DFT results

Task: estimate the DFT-PBEsol result for LiZn2ScO4 (space group I-42m).
Answer: hole mass (harmonic mean over directions) 2.816 m_e, shear modulus (Hill average) 32.32 GPa, Young's modulus (Hill average) 88.15 GPa, elastic constant C11 123.9 GPa and elastic constant C12 98.51 GPa

Task: estimate the SCAN result for AgCuIn2S4 (space group I-42m) (+2.25% shear strain between [001] and [110]).
Answer: calculated smallest direct gap 0.274 eV

Q: What does optPBE-vdW give for Rh5Ni (space group P-3m1)?
A: The density of states within about 0.2 eV of the Fermi level is 1.540 states/eV per atom, the spin polarisation near the Fermi level is -9.07 % and the largest spin moment on one atom is 0.501 μB.

Task: estimate the PET-OMat-S+D3(BJ) (machine-learned potential) result for InGaAlSe3 (space group No. 8).
Answer: formation energy -0.6 eV/atom

Q: What does DFT-r2SCAN give for TiCu3Al8 (space group C222) (at 12 GPa)?
A: The volume is 14 Å³/atom.

Q: What does DFT-r2SCAN give for La5P4S (space group No. 71)?
A: The volume is 27 Å³/atom.

Task: estimate the DFT-PBEsol result for Mn4PAs3 (space group No. 6) (+2.4% uniaxial strain along [001]).
Answer: density of states within about 0.2 eV of the Fermi level 0.548 states/eV per atom, spin polarisation near the Fermi level -53.05 %, largest spin moment on one atom 1.648 μB, energy relative to the unstrained cell 4.988 meV/atom and uniaxial stress, positive in tension 5.043 GPa

Q: What does DFT-HSE06 give for Ti2Te3 (space group R-3) (+3% biaxial strain in the (10-10) plane)?
A: The calculated band gap is 0.0 eV.

Q: What does DFT-r2SCAN give for Sc4IrNi2Zn (space group R-3m) (-1% uniaxial strain along [1-100])?
A: The lattice constant a is 4.511 Å, the lattice constant c is 22.45 Å, the density is 6.941 g/cm³, the mean distance to the nearest neighbour is 2.746 Å, the shortest distance from Sc to its first shell of neighbours is 2.737 Å and the longest distance from Sc to its first shell of neighbours is 3.299 Å.

Task: estimate the GFN1-xTB (tight binding) result for In4Ga2AlP7 (space group No. 160) (+1% uniaxial strain along [1-100]).
Answer: energy relative to the unstrained cell 0.589 meV/atom and uniaxial stress, positive in tension 0.799 GPa

Task: estimate the DFT-PBEsol result for Mo3Re5 (space group No. 123) (on the lattice of Mo3Cr5).
Answer: mean distance to the nearest neighbour 2.545 Å and mean distance from the Re site to its first shell of neighbours 2.700 Å

Q: What does PET-OMat-S (machine-learned potential) give for YScGaN3 (space group No. 44)?
A: The formation energy is -1.2 eV/atom.

Task: estimate the SCAN+rVV10 result for ScInAl2N4 (space group No. 65) (remark: doubtful: it includes the strain energy of another functional's geometry).
Answer: formation energy -1.1 eV/atom

Task: estimate the DFT (LDA) result for SnSiO4 (space group No. 65).
Answer: bulk modulus 262 GPa

Task: estimate the MACE-MPA-0 (machine-learned potential) result for Ta2VRu3 (space group No. 194).
Answer: formation energy -0.2 eV/atom

Task: estimate the vdW-DF-C09 result for Ag2TiBr6 (space group R-3) (remark: doubtful).
Answer: hole mass (harmonic mean over directions) 1.704 m_e

Task: estimate the DFT-HSE06 result for La2Fe2SiGe3 (space group No. 2) (remark: doubtful: it includes the strain energy of another functional's geometry).
Answer: energy relative to the Pm order 73.62 meV/atom

Task: estimate the DFT-r2SCAN result for TlBiF6 (space group No. 148).
Answer: formation energy -2.1 eV/atom

Task: estimate the MACE-MPA-0 (machine-learned potential) result for InAl5P5Sb (space group No. 8) (remark: without LO-TO splitting).
Answer: highest zone-center phonon frequency 435 cm-1

Q: What does PBEsol+DMFT give for Pt3Fe4 (space group No. 139)?
A: The largest lasting moment of a d shell in the paramagnet is 2.392 μB and the largest instantaneous moment of a d shell is 2.686 μB.

Task: estimate the vdW-DF-C09 result for C18H14N2S4 (space group No. 14).
Answer: mean electron effective mass 3.19 m_e

Task: estimate the DFT-HSE06 result for W4AuGeC2 (space group No. 187).
Answer: formation energy 0.2 eV/atom

Task: estimate the DFT-r2SCAN result for Co3BSn (space group No. 221) (+0.75% shear strain between [001] and [110]).
Answer: density of states within about 0.2 eV of the Fermi level 0.681 states/eV per atom, energy relative to the unstrained cell 0.139 meV/atom and shear stress 0.523 GPa

Task: estimate the DFT-r2SCAN result for V2Ta3Si4 (space group No. 14).
Answer: mean distance from the V site to its 7 nearest neighbours 2.523 Å